{"formula": "CaCrFeC₂", "sg": "No. 119", "xc": "r²SCAN", "reflectance at 450 nm [%]": 36, "reflectance at 550 nm [%]": 36, "reflectance at 633 nm [%]": 40, "reflectance at 650 nm [%]": 40}
{"formula": "Ba4BiAs2", "sg": "I-42d", "xc": "r2SCAN+rVV10", "reflectance at 450 nm [%]": 31, "reflectance at 550 nm [%]": 34, "reflectance at 633 nm [%]": 31, "reflectance at 650 nm [%]": 29}
{"formula": "CeRhGe", "sg": "No. 62", "xc": "r²SCAN", "reflectance at 450 nm [%]": 47, "reflectance at 550 nm [%]": 49, "reflectance at 633 nm [%]": 49, "reflectance at 650 nm [%]": 49}
{"formula": "Mo₃PdPtN", "sg": "No. 198", "xc": "r²SCAN", "reflectance at 450 nm [%]": 64, "reflectance at 550 nm [%]": 65, "reflectance at 633 nm [%]": 65, "reflectance at 650 nm [%]": 65}
{"formula": "Sr₂Ag₄SnGe₃", "sg": "No. 115", "xc": "r²SCAN", "reflectance at 450 nm [%]": 33, "reflectance at 550 nm [%]": 45, "reflectance at 633 nm [%]": 62, "reflectance at 650 nm [%]": 65}
{"formula": "NbRuPt", "sg": "No. 63", "xc": "r²SCAN", "reflectance at 450 nm [%]": 58, "reflectance at 550 nm [%]": 61, "reflectance at 633 nm [%]": 62, "reflectance at 650 nm [%]": 62}
{"formula": "YScPt₄Si₂", "sg": "No. 38", "xc": "r²SCAN", "reflectance at 450 nm [%]": 50, "reflectance at 550 nm [%]": 49, "reflectance at 633 nm [%]": 47, "reflectance at 650 nm [%]": 47}
{"formula": "SrMg₂Ag₄", "sg": "No. 139", "xc": "r²SCAN", "reflectance at 450 nm [%]": 69, "reflectance at 550 nm [%]": 77, "reflectance at 633 nm [%]": 81, "reflectance at 650 nm [%]": 81}
{"formula": "La₂RuZn₂", "sg": "No. 12", "xc": "r²SCAN", "reflectance at 450 nm [%]": 56, "reflectance at 550 nm [%]": 58, "reflectance at 633 nm [%]": 59, "reflectance at 650 nm [%]": 59}
{"formula": "NaPtPb2", "sg": "Cmcm", "xc": "r²SCAN", "reflectance at 450 nm [%]": 50, "reflectance at 550 nm [%]": 51, "reflectance at 633 nm [%]": 55, "reflectance at 650 nm [%]": 56}
{"formula": "Ta₂MoSe₆", "sg": "No. 12", "xc": "r2SCAN+rVV10", "reflectance at 450 nm [%]": 35, "reflectance at 550 nm [%]": 39, "reflectance at 633 nm [%]": 35, "reflectance at 650 nm [%]": 34}
{"formula": "BaMg₂PtZn", "sg": "No. 107", "xc": "r²SCAN", "reflectance at 450 nm [%]": 53, "reflectance at 550 nm [%]": 65, "reflectance at 633 nm [%]": 68, "reflectance at 650 nm [%]": 69}
{"formula": "La₂AuGa", "sg": "No. 38", "xc": "r²SCAN", "reflectance at 450 nm [%]": 52, "reflectance at 550 nm [%]": 57, "reflectance at 633 nm [%]": 57, "reflectance at 650 nm [%]": 57}
{"formula": "Ta₆W₅Al", "sg": "No. 71", "xc": "r²SCAN", "reflectance at 450 nm [%]": 50, "reflectance at 550 nm [%]": 56, "reflectance at 633 nm [%]": 59, "reflectance at 650 nm [%]": 59}
{"formula": "Sc₅Mg₂Pd₂Ga", "sg": "No. 127", "xc": "r²SCAN", "reflectance at 450 nm [%]": 51, "reflectance at 550 nm [%]": 55, "reflectance at 633 nm [%]": 55, "reflectance at 650 nm [%]": 55}
{"formula": "Hf₂Ni₃Si₄", "sg": "No. 64", "xc": "r²SCAN", "reflectance at 450 nm [%]": 45, "reflectance at 550 nm [%]": 47, "reflectance at 633 nm [%]": 49, "reflectance at 650 nm [%]": 49}